Computed values

| Crystal | Space group | Case | Method | Remark | Result |
|---|---|---|---|---|---|
| Sc$_{2}$SeSn | Cmcm, No. 63 | - | r2SCAN | - | density of states within about 0.2 eV of the Fermi level 0.518 states/eV per atom |
| SrCa3Ru2Ga2 | Cm | +3.38% shear strain between [010] and [100] | r2SCAN | - | density of states within about 0.4 eV of the Fermi level 0.639 states/eV per atom; energy relative to the unstrained cell 2.022 meV/atom; shear stress 0.609 GPa |
| Ge2ZrTiO6 | Pm | on the lattice of Ge2HfZrO6 | HSE06 | - | calculated smallest direct gap 3.722 eV |
| Cr$_{4}$LaSe$_{8}$ | R$\bar{3}$m, No. 166 | spins ferromagnetic | LAK | - | net magnetic moment 0.8 μB per atom |
| RhTi | P4/mmm, No. 123 | -1.5% uniaxial strain along [001] | HSE12s | - | mean Fermi velocity 5.459 10⁵ m/s |
| F$_{6}$FeNi | R$\bar{3}$, No. 148 | - | MACE-MPA-0 (machine-learned potential) | doubtful: it relaxed to a cell whose proportions differ from the given one's by over 8% | volume 14 Å³ per atom |
| FeHfIr$_{6}$ | Fm$\bar{3}$m, No. 225 | - | r2SCAN | not the ground state | volume 15 Å³ per atom |
| CrV$_{3}$Zr$_{2}$ | R$\bar{3}$m, No. 166 | - | LAK | doubtful: it includes the strain energy of another functional's geometry | formation energy 0.2 eV per atom |
| HfSTe$_{7}$Zr$_{3}$ | P3m1, No. 156 | -0.8% biaxial strain in the (0001) plane | rev-vdW-DF2 | - | density of states within about 0.4 eV of the Fermi level 0.347 states/eV per atom; energy relative to the unstrained cell 0.932 meV/atom; mean in-plane stress, positive in tension -0.624 GPa |
| NaCl3 | R-3m | - | DD-r²SCANH | - | calculated band gap 5.1 eV |
| GeH$_{4}$I$_{3}$N | R3, No. 146 | - | r²SCAN+D3(BJ) | doubtful: it relaxed to a cell whose proportions differ from the given one's by over 8% | hole mass (harmonic mean over directions) 0.171 m_e; median energy of the optical transitions 3.841 eV |
| Ni2Pt | P-3m1 | on the lattice of Ir2Pt | LDA | - | density of states within about 0.2 eV of the Fermi level 1.965 states/eV per atom; mean Fermi velocity 2.343 10⁵ m/s; spin polarisation near the Fermi level -77.94 %; largest spin moment on one atom 0.805 μB |